Computed values

With RPBE//rev-vdW-DF2, we obtain for the reaction AlCl3* → AlCl2* + Cl* on Al/Rh-terminated RhAl(110) precovered with 3.0 PF3 per nm² (1.01 nm² cell) (remark: the layer rearranges into a higher form than its reference, and a lower one may exist; no saddle was found on the path) an energy of the proposed path's top above the adsorbed reactant of 0.42 eV, an energy of the proposed path's top relative to the gas-phase reactant of -0.03 eV and an energy of the proposed path's top less that on the clean surface, both relative to the gas of 0.86 eV.
With r2SCAN on r2SCAN+rVV10 geometries, we obtain for a Si atom (bonded to 3 Cl and Si) of intact adsorbed Si2Cl6 on clean (-111) face of HfO2 in the monoclinic phase (coverage 0.76 per nm²) (remark: at best metastable, as a reacted form is lower) a Bader charge of Si (ground state) of 1.98 e, a Bader charge of Si (with the core hole, counting its charge) of 1.32 e and an adsorbate's gain of Bader electrons with the core hole (which overstates the charge transfer) of 0.18.
With r2SCAN-D4/SMD//B3LYP-D4, we obtain for the aqueous cleavage of the Si-C bond of Si(OSiH3)(OH)2-CH3 (a cluster model of a low-k organosilicate) by water (helped by ethylenediamine) (3 further explicit waters, etchant at 1 mol/L, associative path) (remark: this method missed its lab check) a Gibbs energy barrier at 25 °C (largest rise from the reactants or any minimum reached first) of 140.4 kJ/mol and a log10 of the Eyring rate per bond in s⁻¹ (25 °C, 1 mol/L of etchant) of -11.8.
Calculations on a chlorine interstitial in Si (charge 0, spin 1/2, about C2 symmetry, nucleus: Si with 4 Si at 2.30 to 2.38 Å, 2.37 Å from the atom with the most spin, mean of 2 alike) with DD-PBE0 on HSE06 geometries (remark: the cell is far too small for this state; sensitive to the k-mesh) yield a net spin on the atom (in its Voronoi cell) of 0.019 electrons.
With r2SCAN+rVV10, we obtain for an α-In2Se3-structured AlInSe2Te monolayer ordered Se-Al-Te-In-Se from its bottom face (the polar form is the one with its fourfold metal below, uniform polarization reversal at fixed lattice, at the transition state) (remark: not checked against measurements) a shortest Al-Se distance (Al with 6 neighbors) of 2.50 Å, a longest Al-Se distance (Al with 6 neighbors) of 2.61 Å, a shortest Al-Te distance (Al with 6 neighbors) of 2.82 Å, a longest Al-Te distance (Al with 6 neighbors) of 3.15 Å, a shortest In-Se distance (In with 4 neighbors) of 2.61 Å and a longest In-Se distance (In with 4 neighbors) of 2.65 Å.
Calculations on SiHCl3 + PH3 → PH2SiCl3 + H2 (gas-phase protonolysis) with transition-state theory with Eckart tunneling on r2SCAN-D4//ωB97X-D3(BJ) (remark: the same calculation in ωB97M-V missed its lab check on rates) yield a log10 of the rate constant in cm³ molecule⁻¹ s⁻¹ (100 °C, high-pressure limit) of -41.6, a log10 of the rate constant in cm³ molecule⁻¹ s⁻¹ (200 °C, high-pressure limit) of -35.9, a log10 of the rate constant in cm³ molecule⁻¹ s⁻¹ (300 °C, high-pressure limit) of -32.0 and a log10 of the rate constant in cm³ molecule⁻¹ s⁻¹ (400 °C, high-pressure limit) of -29.2.
With LC-ωPBE-D3(BJ)/SMD//B3LYP-D4, we obtain for the cleavage of the Al–P bond by HCl in water for the Al(OH)2(H2O)-PH2 cluster model of AlP (3 further explicit waters, etchant at 1 mol/L, its parts already together, a path on which the metal first binds the new group) (remark: this method missed its lab check; the change with temperature is unreliable; the metal has fewer neighbors than in many solids, so may react far more easily than its film; the metal may hold too few waters; ωB97M-V's barriers on metals are below measured ones) a log10 of the Eyring rate per bond in s⁻¹ (80 °C, 1 mol/L of preassociated etchant) of 6.9.
With DFT (r2SCAN), we obtain for an osmium dopant on an indium site in cubic In2O3 (on the In site with 6 O neighbours at a mean 2.18 Å, net spin 2 μB at charge +3 and 3 μB at charge +2, in a metastable form at charge +3) (remark: one charge would lose its carrier to a band; the host itself traps this carrier about as well; this method missed its lab check) a transition level above valence band (+3/+2) of -0.10 eV and a transition level below conduction band (+3/+2) of 1.77 eV.
With DFT (PBEsol), we obtain for Ir self-diffusion along the coincidence interface of Ir(111) with Ti-terminated TiN(111) (matched at 16:13 surface cells, rotated by 13.9°, TiN strained by 0.8% and 0.8%) (remark: the same calculation in r2SCAN missed its lab check; an idealized interface; metastable, as the host can rebuild around the defect) an activation energy including any defect formation (along [-101]) of 3.83 eV, an activation energy including any defect formation (along [1-21]) of 3.83 eV and an activation energy in the easiest direction minus the bulk's of -0.87 eV.
With rev-vdW-DF2, we obtain for AlF adsorbed on Ir(100) (1.19 nm² cell) (remark: not checked against measurements) a mean adsorption energy per adsorbate (negative if bound) (13.4 per nm²) of -3.72 eV.
Calculations on an O atom (neighbours Ga at 1.91 Å (which has 5 O), In at 2.12 Å (6 O), In at 2.22 Å (6 O), In at 2.45 Å (6 O)) in a-InGaZnO (In:Ga:Zn = 3:2:1) (defect-free, quenched sample 7) with HSE06 ΔSCF on r2SCAN geometries (remark: not checked against measurements; a learned potential made the glass) yield a core-level O 1s binding-energy shift (relative to its element's mean in the defect-free film) of -0.17 eV.
Calculations on an O atom (bonded to 2 In and 1 Ga; 2.53 Å from the defect) at interstitial H (charge -1; as a hydroxyl; nearest metals In at 2.6 Å, In at 2.6 Å, In at 2.8 Å, In at 2.9 Å and In at 3.3 Å) in non-crystalline In-Ga oxide of metal composition In:Ga = 2:1 with DFT (r2SCAN) (remark: such values missed their lab check; a learned potential made the glass; metals trap two of the electrons, and in HSE06 such forms are almost never as stable as charge +1) yield a quadrupole coupling C_Q of ¹⁷O of 4.31 MHz and a field-gradient asymmetry η of 0.48.
Calculations on the band of the Si-O stretch of OH bonded to Hf and Si (one mode per cell) at the reacting site after the step O-Hf(OMe)3* → O-HfH(OMe)2* + H2C=O (earlier: Hf(OMe)4 monomer binds at O-H and loses OMe as MeOH) on α-cristobalite SiO2(101) with a single-silanol density of 4.9 nm⁻² (1.6 nm² cell) with DFT (PBEsol) (remark: such values missed their lab check in r2SCAN+rVV10; another conformer than in r2SCAN+rVV10; the product may have lower forms) yield a harmonic wavenumber of 805 cm-1.
With r2SCAN ΔSCF on HSE06 geometries, we obtain for a Si atom (bonded to 1 F at 1.64 Å and 4 O at 1.68 to 1.74 Å; bonded to the added F; 2.4 Å into the amorphous SiO2 from the interface at the Si face (0001) of 4H-SiC) at a regular C-C bond with added F (charge -1; 0.2 Å into the 4H-SiC from the interface at the Si face (0001) of 4H-SiC) in a stack of 4H-SiC/SiO2 heterostructure formed on the polar faces (model no. 4) (remark: atoms' shifts narrowly missed their lab check; one small model of the interface; the passivant doesn't stay bonded at the defect; the frozen core made Si's shifts 12% too large in test molecules) a core-level Si 2p binding-energy shift (relative to the same atom without the defect) of -1.03 eV.
Calculations on a boron dopant on a gallium site next to a missing nitrogen atom in GaN (charge +3, Cs symmetry, local vibrational mode: the highest of 9) with DFT (r2SCAN) yield a harmonic wavenumber of 948 cm-1 and a harmonic wavenumber (¹⁰B in place of ¹¹B at the defect's B) of 980 cm-1.
Calculations on brittle cleavage parallel to the (111) crystallographic plane of Cu3Pt in Pm-3m (L12 structure, cut between atomic planes 2.13 Å apart, with Cu and Pt outermost on both sides) with DFT (r2SCAN) yield a rigid separation energy (at a rigid opening of 0.15 Å) of 0.121 J/m², a rigid separation energy (at a rigid opening of 0.3 Å) of 0.401 J/m², a rigid separation energy (at a rigid opening of 0.45 Å) of 0.747 J/m², a rigid separation energy (at a rigid opening of 0.6 Å) of 1.101 J/m², a rigid separation energy (at a rigid opening of 0.8 Å) of 1.537 J/m² and a rigid separation energy (at a rigid opening of 1.05 Å) of 1.989 J/m².